First-principles data

Compound & Space group & Theory & Remark & Computed bandgap energy [eV] \\
\hline
Pb$_2$SiS$_4$ & P2$_1$/m, no. 11 & DD-r²SCANH & - & 2.78 \\
P$_2$S$_3$ & P2$_1$/m, no. 11 & rev-vdW-DF2 & doubtful: so small a gap may close between the k-points & 0.07 \\